Simulation summary

GaMgGeAs3 [Cc] (carriers: holes, per-atom: 0.1) was studied in DFT (r2SCAN), where its superconducting critical temperature Tc at a hole concentration of 0.1 per atom in r2SCAN equals 2.6 K, its anisotropic Tc at a doping of 0.1 holes per atom (r2SCAN) equals 2.7 K, its λ (r2SCAN, 0.1 holes/atom) equals 0.60 and its Allen–Dynes log-average phonon frequency (0.1 holes/atom, r2SCAN) equals 11.4 meV. Within DFT (r2SCAN), MgGa2SiAs4 [Pmn21] (carriers: holes, per-atom: 0.1) is found to have a superconducting critical temperature Tc at a hole concentration of 0.1 per atom in r2SCAN of 0.7 K, an anisotropic Tc at a doping of 0.1 holes per atom (r2SCAN) of 0.6 K, a λ (r2SCAN, 0.1 holes/atom) of 0.42 and an Allen–Dynes log-average phonon frequency (0.1 holes/atom, r2SCAN) of 13.7 meV. CdZnSb4 [F222] (carriers: holes, per-atom: 0.1) was studied in DFT (r2SCAN), where its superconducting critical temperature Tc at a hole concentration of 0.1 per atom in r2SCAN equals 5.5 K, its anisotropic Tc at a doping of 0.1 holes per atom (r2SCAN) equals 5.7 K, its λ (r2SCAN, 0.1 holes/atom) equals 0.96 and its Allen–Dynes log-average phonon frequency (0.1 holes/atom, r2SCAN) equals 7.5 meV. sphalerite zinc selenide (carriers: holes, per-atom: 0.1) was studied in DFT (r2SCAN), where its superconducting critical temperature Tc at a hole concentration of 0.1 per atom in r2SCAN equals 0.0 K, its anisotropic Tc at a doping of 0.1 holes per atom (r2SCAN) equals 0.0 K, its λ (r2SCAN, 0.1 holes/atom) equals 0.22 and its Allen–Dynes log-average phonon frequency (0.1 holes/atom, r2SCAN) equals 12.1 meV. SnSm3LiSe3S4 [P63] (carriers: holes, per-atom: 0.1) was studied in DFT (r2SCAN), where its superconducting critical temperature Tc at a hole concentration of 0.1 per atom in r2SCAN equals 0.8 K, its anisotropic Tc at a doping of 0.1 holes per atom (r2SCAN) equals 0.8 K, its λ (r2SCAN, 0.1 holes/atom) equals 0.44 and its Allen–Dynes log-average phonon frequency (0.1 holes/atom, r2SCAN) equals 11.7 meV. Within DFT (r2SCAN), chalcopyrite copper indium sulfide [I-42d] (carriers: holes, per-atom: 0.1) is found to have a superconducting critical temperature Tc at a hole concentration of 0.1 per atom in r2SCAN of 0.0 K, an anisotropic Tc at a doping of 0.1 holes per atom (r2SCAN) of 0.0 K, a λ (r2SCAN, 0.1 holes/atom) of 0.17 and an Allen–Dynes log-average phonon frequency (0.1 holes/atom, r2SCAN) of 13.4 meV. Within DFT (r2SCAN), SnCdAg2O4 [C2/m] (carriers: holes, per-atom: 0.1) is found to have a superconducting critical temperature Tc at a hole concentration of 0.1 per atom in r2SCAN of 0.0 K, an anisotropic Tc at a doping of 0.1 holes per atom (r2SCAN) of 0.0 K, a λ (r2SCAN, 0.1 holes/atom) of 0.27 and an Allen–Dynes log-average phonon frequency (0.1 holes/atom, r2SCAN) of 18.1 meV. neodymium nitride [Fm-3m] (carriers: holes, per-atom: 0.1) was studied in DFT (r2SCAN), where its superconducting critical temperature Tc at a hole concentration of 0.1 per atom in r2SCAN equals 3.5 K, its anisotropic Tc at a doping of 0.1 holes per atom (r2SCAN) equals 5.7 K, its λ (r2SCAN, 0.1 holes/atom) equals 0.52 and its Allen–Dynes log-average phonon frequency (0.1 holes/atom, r2SCAN) equals 23.4 meV. Zr2HfN4 [I-42d] (carriers: holes, per-atom: 0.1) was studied in DFT (r2SCAN), where its superconducting critical temperature Tc at a hole concentration of 0.1 per atom in r2SCAN equals 5.3 K, its anisotropic Tc at a doping of 0.1 holes per atom (r2SCAN) equals 5.2 K, its λ (r2SCAN, 0.1 holes/atom) equals 0.55 and its Allen–Dynes log-average phonon frequency (0.1 holes/atom, r2SCAN) equals 31.7 meV. SiN2 [Pa-3] (carriers: holes, per-atom: 0.1) was studied in DFT (r2SCAN), where its superconducting critical temperature Tc at a hole concentration of 0.1 per atom in r2SCAN equals 0.2 K, its anisotropic Tc at a doping of 0.1 holes per atom (r2SCAN) equals 0.2 K, its λ (r2SCAN, 0.1 holes/atom) equals 0.28 and its Allen–Dynes log-average phonon frequency (0.1 holes/atom, r2SCAN) equals 71.1 meV. aluminum monotelluride [R3m] (carriers: holes, per-atom: 0.1) was studied in DFT (r2SCAN), where its superconducting critical temperature Tc at a hole concentration of 0.1 per atom in r2SCAN equals 0.4 K, its anisotropic Tc at a doping of 0.1 holes per atom (r2SCAN) equals 0.5 K, its λ (r2SCAN, 0.1 holes/atom) equals 0.40 and its Allen–Dynes log-average phonon frequency (0.1 holes/atom, r2SCAN) equals 9.3 meV. SnAs2Te4 [R-3m] (carriers: holes, per-atom: 0.1) was studied in DFT (r2SCAN), where its superconducting critical temperature Tc at a hole concentration of 0.1 per atom in r2SCAN equals 4.2 K, its anisotropic Tc at a doping of 0.1 holes per atom (r2SCAN) equals 4.4 K, its λ (r2SCAN, 0.1 holes/atom) equals 0.75 and its Allen–Dynes log-average phonon frequency (0.1 holes/atom, r2SCAN) equals 9.2 meV. Within DFT (r2SCAN), HgCdSnS4 [Imma] (carriers: holes, per-atom: 0.1) is found to have a superconducting critical temperature Tc at a hole concentration of 0.1 per atom in r2SCAN of 0.0 K, an anisotropic Tc at a doping of 0.1 holes per atom (r2SCAN) of 0.0 K, a λ (r2SCAN, 0.1 holes/atom) of 0.31 and an Allen–Dynes log-average phonon frequency (0.1 holes/atom, r2SCAN) of 11.1 meV. GaMgSiAs3 [Cc] (carriers: holes, per-atom: 0.1) was studied in DFT (r2SCAN), where its superconducting critical temperature Tc at a hole concentration of 0.1 per atom in r2SCAN equals 1.5 K, its anisotropic Tc at a doping of 0.1 holes per atom (r2SCAN) equals 1.5 K, its λ (r2SCAN, 0.1 holes/atom) equals 0.52 and its Allen–Dynes log-average phonon frequency (0.1 holes/atom, r2SCAN) equals 11.4 meV. Within DFT (r2SCAN), SiP [R3m] (carriers: holes, per-atom: 0.1) is found to have a superconducting critical temperature Tc at a hole concentration of 0.1 per atom in r2SCAN of 0.0 K, an anisotropic Tc at a doping of 0.1 holes per atom (r2SCAN) of 0.0 K, a λ (r2SCAN, 0.1 holes/atom) of 0.28 and an Allen–Dynes log-average phonon frequency (0.1 holes/atom, r2SCAN) of 18.7 meV. Te2Se4 [P-1] (carriers: holes, per-atom: 0.1) was studied in DFT (r2SCAN), where its superconducting critical temperature Tc at a hole concentration of 0.1 per atom in r2SCAN equals 8.0 K, its anisotropic Tc at a doping of 0.1 holes per atom (r2SCAN) equals 7.7 K, its λ (r2SCAN, 0.1 holes/atom) equals 1.61 and its Allen–Dynes log-average phonon frequency (0.1 holes/atom, r2SCAN) equals 4.9 meV. Within DFT (r2SCAN), MgSb2 [I4122] (carriers: holes, per-atom: 0.1) is found to have a superconducting critical temperature Tc at a hole concentration of 0.1 per atom in r2SCAN of 8.6 K, an anisotropic Tc at a doping of 0.1 holes per atom (r2SCAN) of 8.8 K, a λ (r2SCAN, 0.1 holes/atom) of 1.25 and an Allen–Dynes log-average phonon frequency (0.1 holes/atom, r2SCAN) of 7.4 meV. Within DFT (r2SCAN), CdHgLi2Rb2S4 [P-4m2] (carriers: holes, per-atom: 0.1) is found to have a superconducting critical temperature Tc at a hole concentration of 0.1 per atom in r2SCAN of 0.0 K, an anisotropic Tc at a doping of 0.1 holes per atom (r2SCAN) of 0.0 K, a λ (r2SCAN, 0.1 holes/atom) of 0.26 and an Allen–Dynes log-average phonon frequency (0.1 holes/atom, r2SCAN) of 10.6 meV. SnZnCdTe4 [I-4] (carriers: holes, per-atom: 0.1) was studied in DFT (r2SCAN), where its superconducting critical temperature Tc at a hole concentration of 0.1 per atom in r2SCAN equals 0.4 K, its anisotropic Tc at a doping of 0.1 holes per atom (r2SCAN) equals 0.4 K, its λ (r2SCAN, 0.1 holes/atom) equals 0.43 and its Allen–Dynes log-average phonon frequency (0.1 holes/atom, r2SCAN) equals 6.2 meV. Within DFT (r2SCAN), chalcopyrite-type BeSiP2 (carriers: holes, per-atom: 0.1) is found to have a superconducting critical temperature Tc at a hole concentration of 0.1 per atom in r2SCAN of 3.1 K, an anisotropic Tc at a doping of 0.1 holes per atom (r2SCAN) of 3.0 K, a λ (r2SCAN, 0.1 holes/atom) of 0.47 and an Allen–Dynes log-average phonon frequency (0.1 holes/atom, r2SCAN) of 34.2 meV. Within DFT (r2SCAN), PtGeTe [P213] (carriers: holes, per-atom: 0.1) is found to have a superconducting critical temperature Tc at a hole concentration of 0.1 per atom in r2SCAN of 0.3 K, an anisotropic Tc at a doping of 0.1 holes per atom (r2SCAN) of 0.3 K, a λ (r2SCAN, 0.1 holes/atom) of 0.36 and an Allen–Dynes log-average phonon frequency (0.1 holes/atom, r2SCAN) of 14.7 meV. Within DFT (r2SCAN), CdHgGeS4 [I-4] (carriers: holes, per-atom: 0.1) is found to have a superconducting critical temperature Tc at a hole concentration of 0.1 per atom in r2SCAN of 0.7 K, an anisotropic Tc at a doping of 0.1 holes per atom (r2SCAN) of 0.8 K, a λ (r2SCAN, 0.1 holes/atom) of 0.46 and an Allen–Dynes log-average phonon frequency (0.1 holes/atom, r2SCAN) of 9.4 meV.